Calculated properties

amorphous In-Ga-Zn oxide (In:Ga:Zn = 10:1:1), Ga atom (bonded to 5 O at 1.89 to 2.04 Å), defect-free, quenched sample 3
functional: HSE06 on r²SCAN geometries
remark: such values missed their lab check; a learned potential made the glass
⁷¹Ga C_Q: -9.4 MHz

the gas-phase dissociative ionization e⁻ + SnH2(CO) → SnH(CO) + H⁺ + 2 e⁻
functional: r²SCAN-D4//ωB97X-D3(BJ)
remark: not checked against measurements
0 K thermochemical limit for the reaction: 15.96 eV

bare Co(0001) surface, C atom (in C6H15NSi; bonded to H, N and 2 C; one of 2 alike) of reacted SiH3(NiPr2) (split into C6H15NSi (on Co) and 2 × H (on Co)), adsorption density 1.19 nm⁻²
functional: PBEsol ΔSCF on r²SCAN+rVV10 geometries
remark: its lab check passed, but had no case like this; other products may be lower; the hole is probably overscreened in this small cell
E$_{B}$(C 1s) (E$_{F}$ = 0, calibrated to one experimental line): 285.97 eV

otherwise H-covered Si0.75Ge0.25(001)-2×1, strained to the lattice of Si (−1.0%), reaction SiHCl3(g) → SiHCl2* + Cl* (dissociative adsorption; SiHCl2 goes to the Ge atom and Cl to the Si atom) at the two atoms of one dimer (bare Si and bare Ge), 2.36 nm² cell
functional: HSE06-D3(BJ)//r²SCAN+rVV10
remark: r2SCAN+rVV10 missed its lab check on barriers; one random arrangement of the alloy
E$_{a}$ (relative to the adsorbed state): 0.23 eV
E$_{TS}$ − E(separated reactants): -0.31 eV
reverse barrier height E$_{b}$,rev: 2.08 eV
overall activation energy, largest rise from any state to a later one: 0.23 eV